ordered Mg$_{0.5}$Cd$_{0.5}$S$_{0.75}$Se$_{0.25}$ (Cm), Mg$_\text{i}$ (q = 0) center, 32-atom supercell / TPSSh (remark: doubtful) / calculated largest energy gap near the Fermi level: 1.180 eV
double perovskite Ba$_{2}$InTaO$_{6}$, Ca$_\text{Ba}$ center, 12.5% Ca-doped / evGW@r2SCAN / calculated largest energy gap near the Fermi level: 6.484 eV / calculated HOMO-LUMO gap: 6.484 eV
rhombohedral CdSnO$_{3}$, Ru$_\text{Sn}$ center, 1 in every 8 substituted / MGGAC / calculated largest energy gap near the Fermi level: 0.770 eV / calculated HOMO-LUMO gap: 0.447 eV; vs measured: undoped CdSnO3 (ilmenite, R-3): band gap 3.07 eV
LuCuPbSe3 (Cmcm), Cd substituting for Lu, 1 in 6 / r2SCAN / calculated largest energy gap near the Fermi level: 1.196 eV / calculated HOMO-LUMO gap: 0.000 eV